La$_{2}$InGa$_{2}$ intermetallic [C2/m]
functional: r2SCAN
In-site V$_{zz}$: -5.55 ×10²¹ V/m²
η$_{Q}$(In): 0.28
magnitude of the In quadrupole coupling constant: 104 MHz
highest-frequency In NQR line: 17.1 MHz

ZrGa$_{2}$Br$_{4}$Cl$_{2}$ [C2/m]
functional: r2SCAN+rVV10
Cl-site V$_{zz}$: 6.59 ×10²¹ V/m²
η$_{Q}$(Cl): 0.25
magnitude of the Cl quadrupole coupling constant: 13.0 MHz
highest-frequency Cl NQR line: 6.58 MHz

SrPdCuSn$_{2}$ intermetallic [I-4m2]
functional: r2SCAN
Sr-site V$_{zz}$: -0.72 ×10²¹ V/m²
η$_{Q}$(Sr): 0.00
magnitude of the Sr quadrupole coupling constant: 5.32 MHz
highest-frequency Sr NQR line: 0.887 MHz
Pd-site V$_{zz}$: 1.02 ×10²¹ V/m²
η$_{Q}$(Pd): 0.00

KCdBr2F [P21/m]
functional: r2SCAN+rVV10
K-site V$_{zz}$: 1.56 ×10²¹ V/m²
η$_{Q}$(K): 0.50
magnitude of the K quadrupole coupling constant: 2.27 MHz
highest-frequency K NQR line: 1.18 MHz
Cd-site V$_{zz}$: -6.83 ×10²¹ V/m²
η$_{Q}$(Cd): 0.34

CsTi$_{2}$P$_{3}$O$_{10}$F$_{4}$ [P2/c]
functional: r2SCAN
Cs-site V$_{zz}$: -4.65 ×10²¹ V/m²
η$_{Q}$(Cs): 0.15
magnitude of the Cs quadrupole coupling constant: 0.385 MHz
highest-frequency Cs NQR line: 0.082 MHz
Ti-site V$_{zz}$: -0.75 ×10²¹ V/m²
η$_{Q}$(Ti): 0.88

PtNpPH [P3m1]
functional: r2SCAN
P-site V$_{zz}$: -5.41 ×10²¹ V/m²
η$_{Q}$(P): 0.00
H-site V$_{zz}$: 0.01 ×10²¹ V/m²

Sc$_{4}$Ni$_{2}$RhGa intermetallic [R-3m]
functional: r2SCAN
Ni-site V$_{zz}$: -0.18 ×10²¹ V/m²
η$_{Q}$(Ni): 0.00
magnitude of the Ni quadrupole coupling constant: 0.698 MHz
highest-frequency Ni NQR line: 0.349 MHz
Rh-site V$_{zz}$: 0.36 ×10²¹ V/m²
η$_{Q}$(Rh): 0.00

BaLaAuS3 [Pnma]
functional: r2SCAN+rVV10
Ba-site V$_{zz}$: 2.30 ×10²¹ V/m²
η$_{Q}$(Ba): 0.84
magnitude of the Ba quadrupole coupling constant: 13.1 MHz
highest-frequency Ba NQR line: 7.28 MHz
La-site V$_{zz}$: 3.87 ×10²¹ V/m²
η$_{Q}$(La): 0.01